With HSE06 on r²SCAN geometries, we obtain for an O atom (bonded to 1 In, 1 Ga and 1 Zn; 2.80 Å from the defect) at an O vacancy (charge +2; the missing O was bonded to 1 In and 3 Zn; nearest metals Zn at 2.2 Å, In at 2.2 Å, Zn at 2.4 Å, Zn at 2.5 Å and Zn at 3.3 Å) in amorphous InGaZnO4 (remark: such values missed their lab check; a learned potential made the glass) a ¹⁷O quadrupole coupling constant (C_Q) of 6.15 MHz.